SevenNet-l3i5 (machine-learned potential) gives hexagonal Mg3Y3PtCu2 (P-62m) an elastic constant C44 of 29.24 GPa, a νH of 0.383, a speed of sound (longitudinal, polycrystalline) of 3.985 km/s, a transverse acoustic velocity vT in polycrystalline form of 1.737 km/s and a Debye temperature ΘD from the average sound velocity of 209.9 K. PET-OMat-S (machine-learned potential) gives rhombohedral HfTaCr2C4 (R-3m) an elastic constant C44 of 158.7 GPa, a νH of 0.233, a speed of sound (longitudinal, polycrystalline) of 6.241 km/s, a transverse acoustic velocity vT in polycrystalline form of 3.684 km/s and a Debye temperature ΘD from the average sound velocity of 558.0 K. PET-OMat-S (machine-learned potential) gives tetragonal Gd2PtAl4Si2 (I4/mmm) an elastic constant C44 of 52.67 GPa, a νH of 0.250, a speed of sound (longitudinal, polycrystalline) of 5.106 km/s, a transverse acoustic velocity vT in polycrystalline form of 2.947 km/s and a Debye temperature ΘD from the average sound velocity of 363.2 K. DFT-LDA predicts that trigonal InMnGaBr6 (P312) has an elastic constant C44 of 11.55 GPa, a highest spin magnetic moment among all atomic sites of 4.163 μB, a MAE per atom (> 0 for easy axis) of 0.021 meV per atom, a uniaxial magnetocrystalline anisotropy constant Ku (positive for easy axis) of 0.115 MJ/m³, an orbital moment m_orb of the most strongly magnetic element of 0.025 μB and a νH of 0.336. DFT (PBEsol) predicts that hexagonal CaAl2Bi2 (P63/mmc) has an elastic constant C44 of 23.07 GPa, a νH of 0.264, a speed of sound (longitudinal, polycrystalline) of 3.578 km/s, a transverse acoustic velocity vT in polycrystalline form of 2.027 km/s and a Debye temperature ΘD from the average sound velocity of 216.2 K. MACE-MPA-0 (machine-learned potential) gives tetragonal TiFe2Sn (P4/mmm) an elastic constant C44 of 97.67 GPa, a νH of 0.272, a speed of sound (longitudinal, polycrystalline) of 5.372 km/s, a transverse acoustic velocity vT in polycrystalline form of 3.007 km/s and a Debye temperature ΘD from the average sound velocity of 412.1 K. PET-MAD-S 1.6 (machine-learned potential) gives SrCaW2O8 (I-4) an elastic constant C44 of 33.61 GPa, a νH of 0.308, a speed of sound (longitudinal, polycrystalline) of 4.580 km/s, a transverse acoustic velocity vT in polycrystalline form of 2.411 km/s and a Debye temperature ΘD from the average sound velocity of 334.3 K. MACE-MPA-0 (machine-learned potential) gives rhombohedral Ru2PtAl4 (R-3m) an elastic constant C44 of 73.10 GPa, a νH of 0.303, a speed of sound (longitudinal, polycrystalline) of 6.005 km/s, a transverse acoustic velocity vT in polycrystalline form of 3.192 km/s and a Debye temperature ΘD from the average sound velocity of 431.0 K. PET-OMat-S (machine-learned potential) predicts that Ir3Co4 (R3m) has an elastic constant C44 of 110.0 GPa, a νH of 0.255, a speed of sound (longitudinal, polycrystalline) of 5.197 km/s, a transverse acoustic velocity vT in polycrystalline form of 2.980 km/s and a Debye temperature ΘD from the average sound velocity of 421.9 K. PET-MAD-S 1.6 (machine-learned potential) predicts that tetragonal BaAg2AlS4 (I-42m) has an elastic constant C44 of 19.57 GPa, a νH of 0.323, a speed of sound (longitudinal, polycrystalline) of 4.375 km/s, a transverse acoustic velocity vT in polycrystalline form of 2.238 km/s and a Debye temperature ΘD from the average sound velocity of 262.8 K. EAM (force field) predicts that tetragonal Ta5Co4Mo (P4/mmm) has an elastic constant C44 of 83.08 GPa, a νH of 0.391, a speed of sound (longitudinal, polycrystalline) of 4.027 km/s, a transverse acoustic velocity vT in polycrystalline form of 1.703 km/s and a Debye temperature ΘD from the average sound velocity of 233.7 K. PET-OMat-S (machine-learned potential) gives trigonal Fe8CoNi (P3m1) an elastic constant C44 of 98.34 GPa, a νH of 0.154, a speed of sound (longitudinal, polycrystalline) of 5.655 km/s, a transverse acoustic velocity vT in polycrystalline form of 3.616 km/s and a Debye temperature ΘD from the average sound velocity of 542.3 K.